First-principles data

SnSe (P21/m, monoclinic), 2D sheet, thickness 1 layer / DFT-PBEsol (remark: doubtful: the cells may differ in a second way, such as a distortion that only some of them made, so their differences needn't come from the stated change) / hole conductivity effective mass (directional harmonic mean) 0.096 m₀
Rb2GeClBr3 (Immm, orthorhombic) / DFT (LDA) / hole conductivity effective mass (directional harmonic mean) 0.191 m₀
PbO (P63mc, hexagonal), 2D sheet, thickness 1 layer / rVV10 / hole conductivity effective mass (directional harmonic mean) 1.499 m₀
Rb2CaSn2Se4 (C2/m, monoclinic) / BEEF-vdW (remark: doubtful) / hole conductivity effective mass (directional harmonic mean) 0.616 m₀
FrInO2 (I-42d, tetragonal) / DFT-PBEsol / hole conductivity effective mass (directional harmonic mean) 2.911 m₀ / G_VRH 16.81 GPa / polycrystalline Young's modulus (Hill) 45.25 GPa / elastic constant C11 100.7 GPa / elastic constant C12 36.19 GPa
Pb2MgN6Ge6O6 (R-3, rhombohedral) / DFT-r2SCAN / hole conductivity effective mass (directional harmonic mean) 3.405 m₀
Pt2Te2Se3S5 (P1, triclinic) / optB88-vdW (remark: doubtful: the gap is so narrow that the bands may be inverted) / hole conductivity effective mass (directional harmonic mean) 0.697 m₀
Te2Se (R3m, rhombohedral) / vdW-DF-C09 (remark: doubtful) / hole conductivity effective mass (directional harmonic mean) 0.350 m₀